{"compound": "PtB₂CrO₆", "space_group": "#148", "method": "r2SCAN", "calculated band gap on the k-point mesh, which may exceed the true gap (0 if below 0.1 eV) [eV]": 0.00}
{"compound": "Sr5Cr5O14", "space_group": "P-3m1", "method": "r2SCAN", "calculated band gap on the k-point mesh, which may exceed the true gap (0 if below 0.1 eV) [eV]": 0.00}
{"compound": "Dy₂Fe₂PtSi₅", "space_group": "#72", "method": "PBE", "remark": "4f levels left out", "calculated band gap on the k-point mesh, which may exceed the true gap (0 if below 0.1 eV) [eV]": 0.00}
{"compound": "La₂V₃Ge₄Si", "space_group": "#72", "method": "PBE", "calculated band gap on the k-point mesh, which may exceed the true gap (0 if below 0.1 eV) [eV]": 0.00}
{"compound": "orthorhombic BiCrO₃", "method": "r2SCAN", "calculated band gap on the k-point mesh, which may exceed the true gap (0 if below 0.1 eV) [eV]": 2.09}
{"compound": "π-phase Mg₃FeAl₉Si₅", "method": "PBE", "calculated band gap on the k-point mesh, which may exceed the true gap (0 if below 0.1 eV) [eV]": 0.00}
{"compound": "CaNiSi2O6", "space_group": "C2/c", "method": "PBE+U", "calculated band gap on the k-point mesh, which may exceed the true gap (0 if below 0.1 eV) [eV]": 4.53}
{"compound": "EuLa₃Rh₂Al₁₄", "space_group": "#44", "method": "PBE+U", "calculated band gap on the k-point mesh, which may exceed the true gap (0 if below 0.1 eV) [eV]": 0.00}
{"compound": "Ba₂Mn₇F₁₈", "space_group": "#2", "method": "PBE+U", "calculated band gap on the k-point mesh, which may exceed the true gap (0 if below 0.1 eV) [eV]": 3.70}
{"compound": "Rb₂MnCu₃F₁₀", "space_group": "#2", "method": "r2SCAN", "calculated band gap on the k-point mesh, which may exceed the true gap (0 if below 0.1 eV) [eV]": 0.33}
{"compound": "RbKMnF₅", "space_group": "#12", "method": "PBE+U", "calculated band gap on the k-point mesh, which may exceed the true gap (0 if below 0.1 eV) [eV]": 0.87}
{"compound": "CsK2V8O17", "space_group": "Cm", "method": "r2SCAN", "calculated band gap on the k-point mesh, which may exceed the true gap (0 if below 0.1 eV) [eV]": 0.00}
{"compound": "KNaMnSb", "space_group": "P21/m", "method": "PBE", "calculated band gap on the k-point mesh, which may exceed the true gap (0 if below 0.1 eV) [eV]": 0.00}
{"compound": "FeNi₂ReO₆", "space_group": "#146", "method": "r2SCAN", "calculated band gap on the k-point mesh, which may exceed the true gap (0 if below 0.1 eV) [eV]": 0.17}
{"compound": "Sr₂LuMn₃O₇", "space_group": "#47", "method": "r2SCAN", "calculated band gap on the k-point mesh, which may exceed the true gap (0 if below 0.1 eV) [eV]": 0.00}
{"compound": "K₃MgCo₂F₉", "space_group": "#123", "method": "r2SCAN", "calculated band gap on the k-point mesh, which may exceed the true gap (0 if below 0.1 eV) [eV]": 0.82}
{"compound": "Gd₁₄Pb₃P₁₂", "space_group": "#146", "method": "PBE+U", "calculated band gap on the k-point mesh, which may exceed the true gap (0 if below 0.1 eV) [eV]": 0.00}
{"compound": "In₆VGe₂O₉", "space_group": "#139", "method": "PBE+U", "calculated band gap on the k-point mesh, which may exceed the true gap (0 if below 0.1 eV) [eV]": 0.00}
{"compound": "Eu₂Ir₃Zn₁₀", "space_group": "#127", "method": "PBE+U", "calculated band gap on the k-point mesh, which may exceed the true gap (0 if below 0.1 eV) [eV]": 0.00}
{"compound": "Gd₂PtCd₂In₆", "space_group": "#123", "method": "PBE+U", "calculated band gap on the k-point mesh, which may exceed the true gap (0 if below 0.1 eV) [eV]": 0.00}
{"compound": "AuCoPO4", "space_group": "Cmcm", "method": "PBE+U", "calculated band gap on the k-point mesh, which may exceed the true gap (0 if below 0.1 eV) [eV]": 0.28}
{"compound": "NaLi₂Cr₆O₁₂", "space_group": "#147", "method": "r2SCAN", "calculated band gap on the k-point mesh, which may exceed the true gap (0 if below 0.1 eV) [eV]": 0.00}
{"compound": "MgHgV₃O₈", "space_group": "#186", "method": "PBE+U", "calculated band gap on the k-point mesh, which may exceed the true gap (0 if below 0.1 eV) [eV]": 1.31}
{"compound": "Mn₂SeO₆", "space_group": "#136", "method": "PBE+U", "calculated band gap on the k-point mesh, which may exceed the true gap (0 if below 0.1 eV) [eV]": 0.47}